{"formula": "V2Fe", "sg": "Fddd", "xc": "HSE06", "softest optical mode frequency at q = 0 (negative if unstable) [cm-1]": 105.2}
{"formula": "AuGeP2", "sg": "I-42d", "xc": "MACE-MPA-0 (machine-learned potential)", "softest optical mode frequency at q = 0 (negative if unstable) [cm-1]": 47.90}
{"formula": "ordered Ga0.25Al0.25In0.5Sb0.25As0.75", "sg": "Pmm2", "xc": "PBEsol", "softest optical mode frequency at q = 0 (negative if unstable) [cm-1]": 49.63}
{"formula": "AlNbO4", "sg": "F-43m", "case": "at 6 GPa", "xc": "r²SCAN", "softest optical mode frequency at q = 0 (negative if unstable) [cm-1]": -132.9, "mean electronic dielectric constant ε∞": 2.226, "polarization-averaged long-wavelength refractive index": 1.492, "extraordinary minus ordinary refractive index": 0.000}
{"formula": "NiSi2", "sg": "Fm-3m", "xc": "r²SCAN", "softest optical mode frequency at q = 0 (negative if unstable) [cm-1]": 318.1}
{"formula": "CH4", "sg": "I-43m", "case": "at 0.5 GPa", "xc": "vdW-DF3-opt2", "remark": "doubtful: the pseudopotential, basis or grid may have caused an error", "softest optical mode frequency at q = 0 (negative if unstable) [cm-1]": 193.5}
{"formula": "L12 AlCu3", "case": "P = 3 GPa", "xc": "r²SCAN", "softest optical mode frequency at q = 0 (negative if unstable) [cm-1]": 173.3}
{"formula": "ordered In0.2Ga0.6Al0.2N", "sg": "R3m", "case": "(0001) in-plane biaxial strain of +0.8%", "xc": "PET-OMat-S (machine-learned potential)", "softest optical mode frequency at q = 0 (negative if unstable) [cm-1]": 71.95}
{"formula": "Ni2Sn", "sg": "P4/nmm", "xc": "PBEsol", "softest optical mode frequency at q = 0 (negative if unstable) [cm-1]": 98.59, "ρph(300 K) in the ab plane [μΩ·cm]": 8.758, "phonon contribution to the c-axis resistivity at 300 K [μΩ·cm]": 8.392, "electron-phonon coupling constant λ": 0.168, "electron mean free path (EMFP) at 300 K [nm]": 14.06}
{"formula": "VTa3CN3", "sg": "P3m1", "xc": "SevenNet-l3i5 (machine-learned potential)", "softest optical mode frequency at q = 0 (negative if unstable) [cm-1]": 71.84}
{"formula": "HfScZn2", "sg": "Fm-3m", "xc": "WC", "softest optical mode frequency at q = 0 (negative if unstable) [cm-1]": 131.1}
{"formula": "Cu2HgSnS4", "sg": "I-42m", "case": "-2% uniaxial strain along [110]", "xc": "PBEsol", "softest optical mode frequency at q = 0 (negative if unstable) [cm-1]": 44.23}